Simulation summary

crystal	space group	theory	largest atomic magnetic moment [Bohr magnetons]	magnetic polarization J [T]
Br₆PdTc	No. 146	r²SCAN+rVV10	2.10	0.05